Compound; Space group; Case; Theory; Remark; Result
tetragonal SrTiO3; I4/mcm; Ir on Ti's site, charge 0, spin 1/2, about C1 symmetry, nucleus: Sr with 12 O at 2.65 to 2.87 Å, 3.38 Å from the atom with the most spin; HSE06; "some of the distortion may be the host's own; the isotropic part lacks core polarization"; "isotropic ⁸⁷Sr hyperfine coupling constant -0.33 MHz; b(⁸⁷Sr) (hyperfine convention A∥ = a + 2b) -0.14 MHz"
gallium antimonide (GaSb); F-43m, #216; interstitial hydrogen at the 30° Shockley partial with an antimony core, Burgers vector 1/6⟨112⟩, line along ⟨110⟩, glide plane (111), core structure: glide set, with its core atoms paired along the line, one defect per 17.3 Å of line; r2SCAN; -; "shortest interatomic distance to H at the core in charge state -1 1.74 angstrom; q_Löwdin(H) at the dislocation core, defect charge q = -1 -0.10 e; separation between the most favourable binding site and the centre of the dislocation core in charge state -1 1.2 angstrom; excess Voronoi cell volume in the defect-free core at its preferred segregation site (charge state -1) 5.7 %"
wurtzite GaN; P63mc; O on N's site next to interstitial H, net spin 0 μB at charge +2 and 1 μB at charge +1, in a metastable form at charge +2; r2SCAN; "one charge is never the lowest (negative U); the pair isn't bound at some charges; from an extrapolated curve; such values missed their lab check"; "Franck–Condon relaxation energy in charge state +1 after a vertical transition from charge state +2 0.94 eV; S (q = +1, from the q = +2 geometry) 35"
SiO2/4H-SiC (polar faces); -; "interstitial H (charge +1; 1.1 Å into the amorphous SiO2 from the interface at the Si face (0001) of 4H-SiC; nearest its centre are H at 0.0 Å, C at 1.1 Å and H at 1.8 Å) in a stack"; PBEsol on HSE06 geometries; "atoms' shifts narrowly missed their lab check; one small model of the interface"; "initial-state contribution to the defect-induced Si 2p binding-energy shift ΔE_B of an individual atom 3.5 Å from the defect center (algebraically higher of 2 distinct shifts at that distance) 0.35 eV; change in initial-state Si 2p binding energy caused by the defect at one atom 3.7 Å from its centre 0.26 eV"
cation–anion codoped Pca2₁ Hf0.5Zr0.5O2 (Al on 3.12% of cation sites, H on 1.56% of anion sites); -; stress-free, one quasi-random Zr16Hf15AlO63H cell, uniform polarization reversal with the polar and spacer layers swapping roles; r2SCAN+rVV10; another path to the same state is lower; "transition-state volume per cation 35.49 Å³; calculated E_g (at the transition state) 4.97 eV"
pristine p(2×2)-reconstructed Ge(100) with buckled dimers; -; "surface Ge atom (bonded to 2 Ge, and to O of the adsorbate; 0.8 Å below the adsorbate-free surface's top heavy atom) beside adsorbed atomic O, coverage 0.78 per nm²"; r2SCAN on r2SCAN+rVV10 geometries; a bond of the surface opens; Bader atomic charge q(Ge) in the electronic ground state 0.74 e
non-crystalline In–Ga–Zn oxide with [In]:[Ga]:[Zn] = 3:2:1; -; "In atom (bonded to 6 O; 2.67 Å from the defect) at interstitial H (charge -1; as a hydroxyl; nearest metals Ga at 2.5 Å, In at 2.7 Å, In at 2.9 Å, In at 2.9 Å and In at 3.0 Å)"; HSE06 on r2SCAN geometries; "such values missed their lab check, which had only other elements; a learned potential made the glass; it may ionize in a larger cell; metals trap two of the electrons, and in HSE06 such forms are almost never as stable as charge +1; includes a lasting rearrangement of the glass"; C_Q (e²qQ/h) of ¹¹⁵In 48 MHz
the reaction Co(acac)2(g) + CH3OH(g) → Co(s) + 4 C2H4(g) + 2 CO2(g) + HCHO(g); -; acac: acetylacetonate; rev-vdW-DF2; this method missed its lab check, putting depositions too far uphill; "reaction energy (electronic) 3.17 eV; free energy change of the reaction at 200 °C, 1 bar of each gas -0.95 eV; free energy change of the reaction at 300 °C, 1 bar of each gas -1.71 eV; free energy change of the reaction at 400 °C, 1 bar of each gas -2.47 eV"
metathesis reaction Ta(CH3O)5 + Si2H6 → TaH(CH3O)4 + CH3OSiH2SiH3 in the gas phase; -; -; PW6B95-D3(BJ)//ωB97X-D3(BJ); "not checked against measurements; the saddle lies below the separated products"; enthalpy of activation at 298 K (singlet pathway, from separated reactants) 20.9 kJ/mol
CH2CC* on Al-terminated Ni2Al3(10-11); -; -; rev-vdW-DF2; this method missed its lab check; ΔE_form (ref. CH4(g) and H2(g)) 3.45 eV
beta-gallium oxide; -; Be replacing Ga neighboring Cl replacing O, charge +1, spin 1/2, on the Ga site with 4 O at a mean 1.84 Å and the O site with 3 Ga at a mean 1.91 Å, about C1 symmetry, nucleus: Ga with 4 O at 1.82 to 1.94 Å, 1.94 Å from the atom with the most spin; HSE06; the isotropic part lacks core polarization; "isotropic hyperfine parameter a(⁶⁹Ga) -57.9 MHz; Ga-69 dipolar hyperfine constant A_dip (A∥ = A_iso + 2A_dip) 1.01 MHz"
non-crystalline In–Ga–Zn oxide with [In]:[Ga]:[Zn] = 4:1:1; -; "O atom (bonded to 2 In, 1 Ga and 1 Zn; 2.48 Å from the defect) at interstitial H (charge -1; as H on metal; nearest metals In at 1.8 Å, Zn at 2.0 Å, In at 2.6 Å, Ga at 3.0 Å and Ga at 3.2 Å)"; r2SCAN; "not checked against measurements; a learned potential made the glass; usually not the lowest form at this charge; without the cell's charged background, about 0.2 eV higher per unit of positive charge; with the core hole its sign may differ"; "initial-state O 1s core-level binding energy shift relative to the O average in the defect-free film 0.24 eV; initial-state ΔBE(O 1s) vs. the same atom without the defect 0.25 eV"
hydroxylated α-cristobalite SiO2(101) with 4.9 single silanols per nm²; -; "reaction O-Fe(C5H5)* + H2S → O-Fe(SH)* + CpH (co-reactant's ligand exchange; following O-H* + FeCp2 → O-Fe(C5H5)* + CpH; the grafted Fe is bonded to one O and one OH of the surface), 1.63 nm² cell"; transition-state theory on HSE06-D3(BJ)//r2SCAN+rVV10; "r2SCAN+rVV10 missed its lab check on barriers; the products lie above the transition state"; "log10 of the reaction rate per free site in s⁻¹ from the gas at 1 Torr and 100 °C 2.5; log10 of the reaction rate per free site in s⁻¹ from the gas at 1 Torr and 200 °C 2.4; log10 of the reaction rate per free site in s⁻¹ from the gas at 1 Torr and 300 °C 2.4; log10 of the reaction rate per free site in s⁻¹ from the gas at 1 Torr and 400 °C 2.4; common logarithm of the rate constant in s⁻¹ for the adsorbed reactant to cross the barrier at 100 °C 6.5; common logarithm of the rate constant in s⁻¹ for the adsorbed reactant to cross the barrier at 200 °C 7.8"
alpha-Al2O3; R-3c; Ga on Al's site next to interstitial H, net spin 0 μB at charge +1 and 1 μB at charge 0, in a metastable form at charge +1; HSE06; one charge is never the lowest (negative U); "mass-weighted displacement ΔQ between charge states +1 and 0 2.21 amu^½ Å; maximum displacement of any atom between the q = +1 and q = 0 geometries 1.03 angstrom"
baddeleyite (zirconia); -; F replacing O neighboring Sc replacing Zr, charge +1, spin 1/2, on the O site with 3 Zr at a mean 2.09 Å, about C1 symmetry, nucleus: O with 1 Sc at 2.16 Å and 2 Zr at 2.19 to 2.26 Å, with the most spin; HSE06; -; "isotropic hyperfine parameter a for ¹⁷O -43.0 MHz; anisotropic part b of the ¹⁷O hyperfine interaction (A∥ = a_iso + 2b) -123 MHz; electric quadrupole interaction constant eQV_zz/h of O-17 -15.0 MHz; nuclear quadrupole coupling asymmetry η 0.11; Voronoi atomic spin population ρ 0.846 electrons; s-orbital spin population in the atom's PAW sphere 0.012 electrons"
indium gallium oxide (amorphous, 3 In per 1 Ga); -; "O atom (bonded to 2 In and 1 Ga; to 3 In and 1 Ga without the defect; 3.71 Å from the defect) at an O vacancy with one H 3.2 Å away (charge -1; as H on metal; the missing O was bonded to 4 In; the metals nearest to the vacant site are In at 1.8 Å, In at 1.8 Å, In at 2.4 Å, In at 3.8 Å and In at 3.8 Å)"; LAK on r2SCAN geometries; "such values missed their lab check; a learned potential made the glass; metals trap two of the electrons, and in HSE06 such forms are almost never as stable as charge +1"; ¹⁷O quadrupole coupling C_Q (eQV_zz/h) -4.12 MHz
Ru(0001) covered by a quarter monolayer of hcp-hollow O in a (2×2) structure; -; band of the C-H stretch of CH bonded to two C and two Ru (one mode per cell) at the reacting site after the step RuCp2 → C10H9Ru* + H* (RuCp2 dissociates at a C-H bond of a ring), 1.0 nm² cell; r2SCAN+rVV10; "such values missed their lab check in r2SCAN+rVV10; the product may have lower forms"; "ω_harm 3062 1/cm; ν_anh (Morse estimate) 2923 1/cm; harmonic wavenumber ν̃ of the deuterated analogue (D instead of H) 2262 1/cm"
gaseous TeCl(NEt2); -; name: chloro(diethylamido)tellurium; CCSD(T)//ωB97X-D3(BJ); not checked against measurements; "vertical ionization energy 8.13 eV; EA_v 0.17 eV; EA_ad 1.46 eV; VDE (anion) 2.75 eV"
GaAs; F-43m; Au on Ga's site at the As core of the 30° Shockley partial, Burgers vector 1/6⟨112⟩, line along ⟨110⟩, glide plane (111), core structure: glide set, with its core atoms paired along the line, one defect per 16.0 Å of line; HSE06 on r2SCAN geometries; "not checked against measurements; includes the potential of a charged line, which depends on the cell"; (0/-1) transition level above the bulk valence band maximum for the defect at the dislocation core 0.58 eV
the reaction AlClF* → AlF* + Cl* on Al-terminated NiAl(100); -; -; rev-vdW-DF2; -; "length of the breaking Al-Cl bond in the transition state 3.05 angstrom; abs(ν_imag) at the TS, rigid slab 87 1/cm; net Bader charge on the adsorbate in the activated complex -1.08 e; ZPE(TS) − ZPE(reactant state) -0.01 eV"
holmium-doped tetragonal Hf0.5Zr0.5O2 (space group P42/nmc) with Ho on 18.8% of its cation sites and compensating vacancies on 4.69% of its O sites; -; stress-free, one quasi-random Hf13Zr13Ho6O61 cell; r2SCAN; "the same calculation in r2SCAN+rVV10 missed its lab check; the polar phase is strongly distorted; a more distorted form of the stress-free polar phase is lower; the tetragonal cell is distorted, and is tetragonal only on average; nearer to cubic than to tetragonal"; energy relative to the polar orthorhombic Pca2_1 phase -63.5 meV per formula unit
indium zinc oxide (amorphous, 1 In per 2 Zn); -; O atom (bonded to 1 In and 3 Zn at 1.89 to 2.28 Å), defect-free, quenched sample 4; HSE06 on r2SCAN geometries; "such values missed their lab check; a learned potential made the glass"; ¹⁷O quadrupole coupling C_Q (eQV_zz/h) 2.59 MHz
cubic scandium oxide; -; Pt replacing Sc, on the 24d site with 6 O neighbours at a mean 2.12 Å; G0W0@r2SCAN + r2SCAN relaxation energies; "spin-orbit coupling matters here, and is left out; less sure for a partly filled d or f shell; a charge may not be stable; the host's gap may be too narrow; not converged with the cell's size; not checked against measurements"; "(+/0) defect level above the top of the valence band 2.85 eV; (0/-) defect level above the top of the valence band 3.09 eV"
amorphous Ga-Zn oxide (Ga:Zn = 2:1); -; "Ga atom (with a share of the trapped electrons; neighbours O at 1.87, 1.89 and 1.91 Å; nearest metal Ga at 2.42 Å; 1.74 Å from the defect) at an O vacancy holding one H (charge -1; as H on metal; the missing O was bonded to 3 Ga; nearest metals Ga at 1.5 Å, Ga at 1.7 Å, Ga at 2.1 Å, Zn at 3.6 Å and Ga at 3.6 Å)"; LAK on r2SCAN geometries; "such values missed their lab check; a learned potential made the glass; metals trap two of the electrons"; "⁷¹Ga quadrupole coupling C_Q (eQV_zz/h) -19.6 MHz; asymmetry parameter of the nuclear quadrupole interaction 0.39"
rutile GeO2; P42/mnm; interstitial B, charge +3; PBEsol (partly with r2SCAN force constants) + T-matrix; "not checked against measurements; the defect's scattering is probably a little low; a charged defect's resonance can depend on the cell's size"; lowest-lying phonon scattering resonance frequency, phase-shift derived, sharp or broad 5.9 THz
one H sitting in an O vacancy of amorphous In-W oxide having In:W = 14:1; -; -; DD-PBE0; "a learned potential made the glass; not checked against measurements; only 6 of 12 sites gave a value"; σ(ΔE) over sites per H for vacancy filling from H2(g), q_empty = +2, q_filled = +1, E_F = E_CBM 0.22 eV
ordered Hf0.5Zr0.5O2; Pc, #7; Sr replacing Hf neighboring a vacancy on the O sublattice, an ordered alloy, in its lowest form at each charge; DD-r2SCAN; "the supercell may bias an open shell's anisotropy; not checked against measurements"; "strain derivative of the defect formation energy, dE_f/dε, for biaxial tension in the (001) plane, q = -1, E_F at the VBM -153 meV/%; slope of defect formation energy vs. tensile strain, uniaxial stress along [100], charge -1, Fermi level at the valence band edge -35 meV/%"
an intermediate of the gas-phase insertion RhCl3 + GeH2 → Rh(GeH2Cl)Cl2; -; singlet, with both the old and the new bonds; ωB97X-D3(BJ); -; Hirshfeld partial charge summed over the first reactant's atoms -0.28 e
TaN; P-6m2; Pd migration by the vacancy mechanism, on N's site, paired with a vacancy of N; optB86b-vdW on r2SCAN geometries; "not checked against measurements; activation energies built on it missed their lab check"; "E_m in the (001) plane 3.68 eV; upper bound on the migration barrier for three-dimensional diffusion 4.59 eV; maximum saddle-point energy of the dopant-moving jumps, with the lowest dopant–vacancy pair as zero 1.10 eV"
magnesium oxide (MgO); -; Li replacing Mg neighboring Li replacing Mg, charge -1, spin 1/2, about C2v symmetry, nucleus: Mg with 6 O at 2.06 to 2.14 Å, 4.78 Å from the atom with the most spin, mean of 2 alike; r2SCAN on HSE06 geometries; HSE06, which gave the structure, may spread the hole too far; "C_Q(²⁵Mg) -1.57 MHz; Voronoi atomic spin population ρ 0.000 electrons"
near-interface Si dangling bond with three Si back-bonds at Al2O3/Si(001); -; 0.9 Å into the Si from interface 1, the upper (001) face of Si against Al2O3, total charge -1, reaction: Si-H + H in a bond of the channel → bare Si + H2; HSE06; "one path at one site in one model; the atom ends bonded to another, not bare; the bonds that change differ from those named; the products have a lower arrangement; this method missed its lab check"; energy of the final state relative to the neutral dangling bond alone, H2 in the gas and an electron at the conduction edge of Si 0.11 eV
hafnium carbide (HfC); Fm-3m, #225; Ge replacing Hf, rich limits set by the pure elements or spontaneous vacancies, ignoring other compounds; PBEsol on r2SCAN geometries; not checked against measurements; "heat of solution of bulk germanium at the Hf-rich limit 5.74 eV; heat of solution of bulk germanium at the C-rich limit 4.52 eV"